tetragonal KRbLiVTe4 (space group I-4, No. 82) / PET-MAD-S 1.6+D3(BJ) (machine-learned potential) (remark: doubtful: the cell is unstable against strain in DFT) / second-order elastic constant C11: 34.15 GPa / second-order elastic constant C12: 12.80 GPa / second-order elastic constant C13: 9.60 GPa / second-order elastic constant C33: 21.60 GPa / second-order elastic constant C44: 4.50 GPa
InB2P3 (space group P3m1) / HISS (remark: doubtful: the cell is unstable against strain in DFT) / second-order elastic constant C11: 232.7 GPa / second-order elastic constant C12: 74.04 GPa / second-order elastic constant C13: 2.33 GPa / second-order elastic constant C33: 35.48 GPa / second-order elastic constant C44: -13.58 GPa
rhombohedral Sr2OsGa (space group R3m, No. 160) / SevenNet-l3i5 (machine-learned potential) / second-order elastic constant C11: 61.64 GPa / second-order elastic constant C12: 60.21 GPa / second-order elastic constant C13: 0.32 GPa / second-order elastic constant C33: 1.43 GPa / second-order elastic constant C44: 0.06 GPa
tetragonal AuTi2As3 (space group P-4m2, No. 115) / PET-OMat-S (machine-learned potential) / second-order elastic constant C11: 149.3 GPa / second-order elastic constant C12: 113.2 GPa / second-order elastic constant C13: 70.44 GPa / second-order elastic constant C33: 164.3 GPa / second-order elastic constant C44: -5.07 GPa
trigonal Ge2In2STe4 (space group P-3m1, No. 164) / rVV10 (remark: doubtful: the cell is unstable against strain in DFT) / second-order elastic constant C11: 50.49 GPa / second-order elastic constant C12: 49.64 GPa / second-order elastic constant C13: 21.90 GPa / second-order elastic constant C33: 43.30 GPa / second-order elastic constant C44: -12.17 GPa
tetragonal AuAgAl2 (space group P4/mmm, No. 123) / PET-OMat-S (machine-learned potential) / second-order elastic constant C11: 84.13 GPa / second-order elastic constant C12: 84.97 GPa / second-order elastic constant C13: 79.82 GPa / second-order elastic constant C33: 210.1 GPa / second-order elastic constant C44: 29.03 GPa
Ru2CO (space group R3m) / PET-OMAD-S (machine-learned potential) (remark: doubtful: the cell is unstable against strain in DFT) / second-order elastic constant C11: 341.4 GPa / second-order elastic constant C12: 255.7 GPa / second-order elastic constant C13: 184.1 GPa / second-order elastic constant C33: 266.7 GPa / second-order elastic constant C44: -46.98 GPa
BaCu2Te2 (space group I4/mmm) / PET-OMat-S+D3(BJ) (machine-learned potential) (remark: doubtful: the cell is unstable against strain in DFT) / second-order elastic constant C11: 93.08 GPa / second-order elastic constant C12: 29.34 GPa / second-order elastic constant C13: 35.29 GPa / second-order elastic constant C33: 77.74 GPa / second-order elastic constant C44: -125.7 GPa
rhombohedral MgGeN2 (magnesium germanium nitride) (space group R-3m, No. 166) / vdW-DF2 (remark: doubtful: the cell is unstable against strain in DFT) / second-order elastic constant C11: 107.5 GPa / second-order elastic constant C12: 37.86 GPa / second-order elastic constant C13: 35.47 GPa / second-order elastic constant C33: 280.3 GPa / second-order elastic constant C44: -4.53 GPa
hexagonal ZrTa2C (space group P63/mmc, No. 194) / PET-OMat-S (machine-learned potential) / second-order elastic constant C11: 153.2 GPa / second-order elastic constant C12: 256.6 GPa / second-order elastic constant C13: 90.62 GPa / second-order elastic constant C33: 294.4 GPa / second-order elastic constant C44: 21.32 GPa
SnGePAs (space group R3m) / PET-OMat-S (machine-learned potential) / second-order elastic constant C11: 76.42 GPa / second-order elastic constant C12: 71.67 GPa / second-order elastic constant C13: 9.10 GPa / second-order elastic constant C33: 35.09 GPa / second-order elastic constant C44: 25.05 GPa
tetragonal LaRh2B2P (space group I4/mmm, No. 139) / MACE-MPA-0 (machine-learned potential) / second-order elastic constant C11: 247.5 GPa / second-order elastic constant C12: 134.3 GPa / second-order elastic constant C13: 65.03 GPa / second-order elastic constant C33: 188.8 GPa / second-order elastic constant C44: -1.86 GPa